First-principles data

compound & space group & system & method & remark & result \\
\hline
wurtzite AlN with 16.7% Zn and 16.7% Zr on the cation sublattice & - & (0001)-oriented film at -3% biaxial strain, single Al32Zn8Zr8N48 special quasirandom structure, monodomain & PBEsol & not checked against measurements & piezoelectric stress coefficient e33 1.50 C/m²; piezoelectric stress coefficient e31 -0.81 C/m²; piezoelectric stress coefficient e15 -0.61 C/m²; piezoelectric stress constant e31,f of a clamped thin film -1.41 C/m² \\
iridium monosilicide & Pnma, orthorhombic & one H atom captured by the Ir monovacancy & RPBE on rescaled r2SCAN geometries & not checked against measurements & base-10 logarithm of the number of vacancies per host atom needed to bind half of the hydrogen atoms at 100 °C -8.1; base-10 logarithm of the number of vacancies per host atom needed to bind half of the hydrogen atoms at 400 °C -4.4; base-10 logarithm of the number of vacancies per host atom needed to bind half of the hydrogen atoms at 800 °C -2.7 \\
intermediate complex in the ligand exchange NbBr5 + BH3 → NbHBr4 + BH2Br in the gas phase & - & S = 0, new bonds formed and old bonds not yet broken & PW6B95-D3(BJ)//ωB97X-D3(BJ) & not checked against measurements & ΔH(298 K) relative to separated reactants -84.5 kJ/mol \\
gaseous TiMeF⁻ & - & doublet, anion of: fluoro(methyl)titanium & ωB97X-D3(BJ) & - & Hirshfeld charge on Ti -0.23 e; net Hirshfeld charge on the Me ligand -0.40 e; Hirshfeld charge on F -0.36 e; Hirshfeld atomic spin population of titanium 1.03; methyl Hirshfeld spin population -0.03; Hirshfeld atomic spin population of fluorine 0.01 \\
HfO2 (polar orthorhombic, Pca2_1) co-doped with Gd on 12.5% and Si on 6.25% of cation sites, with charge-compensating vacancies on 3.12% of the O sublattice & - & zero stress, one Hf26Gd4Si2O62 special quasirandom structure (SQS) & r2SCAN+rVV10 & not checked against measurements; the polar phase is strongly distorted & a lattice parameter 5.283 Å; lattice parameter b 5.070 Å; cell parameter c 5.108 Å \\
Σ9 (114)[1-10] symmetric tilt grain boundary in L12 Al3Sc & - & - & PBEsol & not checked against measurements & W_sep (work of separation) 2.40 J m⁻² \\
the gas-phase reaction WCl5 + Si(OCH3)(OSiH3)3 → W(CH3O)Cl4 + SiCl(OSiH3)3 & - & second reactant: a molecular model of a methoxy group; surface modeled: silica & ωB97M-V//ωB97X-D3(BJ) & not checked against measurements; strong spin-orbit coupling is left out & ΔH‡ (298 K, doublet path, vs. separated reactants) 11.6 kJ/mol \\
Cu (111), bare & - & reaction [C4H9O3P]H* + RuO4 → [C4H9O3P]ORuO2(OH)* at a full inhibitor layer of butylphosphonic acid (bound by BuPO3H2 → PC4H10O3* + ½ H2; 5.4 per nm²), A = 1.48 nm² per cell & optB88-vdW//r2SCAN+rVV10 & not checked against measurements; the adsorbed precursor is ionized, so this holds only at about one per cell & ETS − EIS, with the adsorbed state as initial state (IS) 1.13 eV \\
a-SiO2 surface at a coverage of 4.1 OH/nm² & - & band of the bend of OH bonded to Si (mixed with the Si-O stretch of OH bonded to Si; motion of the slab's own bonds; the higher in wavenumber of 2 such; one mode per cell) at the reacting site before the step O-H* + SiMe3Cl → O-SiMe2Cl* + CH4, in-plane cell area of 1.5 nm² & rev-vdW-DF2 & such values missed their lab check in r2SCAN+rVV10; one small patch, and a learned potential made the glass; less sure, as it couples to atoms that were held & ν̃_harm 852 cm-1 \\
reaction 3/2 [RhCl(CO)2]2(g) + 11/4 Si2H6(g) → Rh3Si4(s) + 3/2 SiCl2(g) + 6 CO(g) + 33/4 H2(g) & - & - & optB88-vdW//rev-vdW-DF2 & this method missed its lab check, putting depositions too far uphill & ΔE_rxn (electronic) -0.88 eV; Gibbs free energy change at 200 °C for gaseous reactants and products each at 1 bar -8.22 eV; Gibbs free energy change at 300 °C for gaseous reactants and products each at 1 bar -9.60 eV; Gibbs free energy change at 400 °C for gaseous reactants and products each at 1 bar -10.97 eV \\
amorphous In-Ga-Zn oxide (In:Ga:Zn = 4:2:3) & - & Ga atom (bonded to 4 O at 1.81 to 1.87 Å) (the higher in coupling of 2 such), defect-free, quenched sample 1 & HSE06 on r2SCAN geometries & such values missed their lab check; a learned potential made the glass & nuclear quadrupole coupling constant C_Q of ⁷¹Ga 13.5 MHz \\
a-InGaZnO4 with OH coverage of 6.9 nm⁻² & - & surface O atom (bonded to H and Zn, and to Al of the adsorbate; donating an H bond to O; 1.3 Å below the adsorbate-free surface's top heavy atom) beside reacted AlMe3 (split into C2H6Al (on O) and CH3 (on Ga)), surface coverage 0.86 nm⁻² & r2SCAN ΔSCF on r2SCAN+rVV10 geometries & its lab check passed, but had no case like this; one small patch, and a learned potential made the glass; the surface is metastable, as it has a lower form; other products may be lower & O 1s core-level binding energy (CLBE, from the surface's pre-adsorption vacuum level, aligned to one measured peak) 535.83 eV; O 1s BE shift from the substrate signal 1.28 eV; O 1s XPS shift due to initial-state effects, measured from the substrate's own peak -0.02 eV; final-state (screening) contribution to the O 1s binding energy shift from the substrate line 1.30 eV \\
a-InGaZnO (In:Ga:Zn = 2:1:1) & - & In atom (bonded to 5 O at 2.02 to 2.17 Å), sample 2, generated by quenching, no defect introduced & HSE06 on r2SCAN geometries & such values missed their lab check, which had only other elements; a learned potential made the glass & quadrupole coupling constant C_Q of ¹¹⁵In -273 MHz \\
single gas-phase pair of neutral F and Nb atoms & - & unrestricted formalism, lowest electronic state obtained & scalar-relativistic MP2 & unlike r2SCAN's & number of excess majority-spin electrons at a distance of 0.7 Å 0.00; number of excess majority-spin electrons at a distance of 1.1 Å 2; number of excess majority-spin electrons at a distance of 1.2 Å 2; number of excess majority-spin electrons at a distance of 1.5 Å 2 \\
the aqueous oxidation of the Si-Ge bond of Si(GeH3)(OH)2-GeH3 (a cluster model of SiGe) by HO2⁻ & - & 3 further explicit waters, etchant at 1 mol/L, multistep oxidation & ωB97M-V/C-PCM//B3LYP-D4 & this method missed its lab check; ωB97M-V's barriers for Ge and SiGe are far above those from measured etch rates & effective activation Gibbs energy at 25 °C (maximum rise above the lowest preceding minimum, reactants included) 37.6 kJ/mol; log₁₀(k_TST/s⁻¹) per bond (25 °C, [etchant] = 1 M) 6.2 \\
a-InGaZnO (In:Ga:Zn = 1:3:2) & - & O atom (bonded to 1 In, 1 Ga and 2 Zn at 1.86 to 2.25 Å), sample 7, generated by quenching, no defect introduced & HSE06 on r2SCAN geometries & such values missed their lab check; a learned potential made the glass & ¹⁷O quadrupolar coupling constant C_Q 3.44 MHz \\
otherwise uncovered (11-20) surface of GaN & - & reaction NH3(g) + C2H5* → NH2* + C2H6(g) (exchange with a surface group; the molecule's H atom bonds to the surface group's C atom, and the rest of the molecule stays on the surface) at a surface Ga atom, H adsorbed on a neighbouring N atom, 1.14 nm² slab cell & RPBE//r2SCAN+rVV10 & not checked against measurements & pre-reaction adsorption energy, negative when bound -0.82 eV; energy change on going from the separated reactants to the separated products -0.60 eV; reaction energy from separated reactants to adsorbed products, before desorption -0.36 eV; desorption energy of the gaseous product -0.23 eV \\
F_O defect in a-In-Ga-Zn-O with a cation ratio of In:Ga:Zn = 5:1:3 & - & Fermi level at Ec, μ referenced to ½E[F2] and ½E[O2] & HISS & a learned potential made the glass; not checked against measurements; some sites trap no further electrons & std. dev. of formation energy over sites, q = +1 0.47 eV \\
gaseous TaF5(py) & - & name: pentafluoro(pyridine)tantalum & binary-encounter-Bethe (BEB) theory on Hartree-Fock orbitals with an ωB97M-V threshold & not checked against measurements; Hartree-Fock's electronic state may differ from DFT's & electron-impact TICS at 100 eV 17.9 Å²; electron-impact TICS at 200 eV 15.8 Å²; electron-impact TICS at 500 eV 10.1 Å²; electron-impact TICS at 1000 eV 6.38 Å² \\
the Σ3 (11-1)/(-1-15)[1-10] asymmetric tilt grain boundary in CsCl-type RuAl & - & - & LAK + Landauer transport & the same calculation in r2SCAN missed its lab check on pure metals' clean boundaries & resistance–area product (RA) 1.17 fΩ m²; R̄ (incident from (11-1) grain) 62.4 %; R̄ (incident from (-1-15) grain) 59.6 %; Landauer–Büttiker conductance per unit area 0.5221 ×10¹⁵ S/m² \\
Tl-atom interstitial in amorphous SiCN:H film material with hydrogen concentration of 39 at.% & - & ensemble mean over amorphous models, lowest-energy site in each & DD-PBE0 on r2SCAN geometries & not checked against measurements; the glass is a bond-switching model; this method may prefer other sites; a charge between them is left out, as it didn't stay on the guest & (3+/1+) charge transition level above the VBM 0.69 eV \\
Hf0.5Zr0.5O2 in the tetragonal P42/nmc phase with 6.25% titanium substitution on the cation sublattice & - & in-plane lattice fixed to the polar phase's (111) plane at +2% biaxial strain, most stable orientation of this phase, one Hf15Zr15Ti2O64 special quasirandom structure & PBEsol & the same calculation in r2SCAN+rVV10 missed its lab check; the tetragonal cell is distorted, and is tetragonal only on average & average clamped static dielectric constant 44.0; out-of-plane static permittivity at fixed strain, fourfold axis about 55° from the film normal 32.7; ε_min^S (static, smallest principal value) 20.4; median principal value of the static relative permittivity tensor, constant strain 39.7; largest eigenvalue of the static dielectric tensor at fixed strain 72.0 \\
bare Si(100), with buckled dimers (p(2×2)) & - & etch step XeF2(g) → 2 F (each on 1 Si) + Xe (near the surface, with no covalent bond to it) (XeF2 breaking its Xe-F bond), 1.18 nm² cell & RPBE//r2SCAN+rVV10 & not checked against measurements & product energy minus the sum of the isolated reactant energies -7.12 eV \\
the reaction CHCHC(O)CHCC* → CCHC(O)CHCC* + H* on Rh(211) & - & - & optB88-vdW//rev-vdW-DF2 & not checked against measurements & reaction energy with each species adsorbed separately -0.23 eV \\